Simulation summary

r2SCAN run on amorphous InGaZnO4 with a low mass density of 5.53 g cm⁻³, O atom (neighbours Zn at 1.95 Å (which has 4 O), Zn at 1.99 Å (5 O), In at 2.04 Å (5 O); 4.35 Å from the defect) at an O vacancy (charge +1; the missing O was bonded to 3 In and 1 Ga; nearest metals Ga at 2.2 Å, In at 2.3 Å, In at 2.4 Å, In at 2.8 Å and In at 3.0 Å) (remark: a learned potential made the glass; this form is never the stable one in HSE06) finished: atomic s spin population ρs in the PAW sphere = 0.004 electrons, p-orbital spin population in the atom's PAW sphere = 0.087 electrons